With mBEEF, we obtain for the point defect Co_Sc in B1 scandium monosulfide (substitution level 1/16) (remark: doubtful: it includes the strain energy of another functional's geometry) a substitution energy of 2.08 eV.